Simulation summary

Zn₄S₂SeTe (I-4) by PET-MAD-S 1.6 (machine-learned potential) → second-order elastic constant C44 41.25 GPa, Poisson's ratio ν_H in the Hill approximation 0.293, longitudinal wave velocity of the polycrystalline aggregate 4.564 km/s, S-wave velocity of the polycrystalline material 2.470 km/s, elastic Debye temperature θ_D 291.2 K
ZrTi₂O (Imma) by MS0 (remark: doubtful: the cells may differ in a second way, such as a distortion that only some of them made, so their differences needn't come from the stated change) → formation energy per atom -1.5 eV/atom
Au₂Cu₃ (I4/mmm), P = 3 GPa by OFR2 → density of electronic states g(E) within roughly 0.2 eV on either side of the Fermi level 0.288 states/eV per atom
WPd₄ (I4/m) by PBEsol → lowest Γ-point phonon frequency excluding acoustic modes (imaginary reported as negative) 128.8 cm⁻¹, phonon resistivity ρ_ph perpendicular to c at room temperature 26.69 micro-ohm cm, e-ph resistivity at room temperature (I ∥ c) 22.42 micro-ohm cm, EPC constant λ 0.330, mean free path of electrons at room temperature 5.430 nm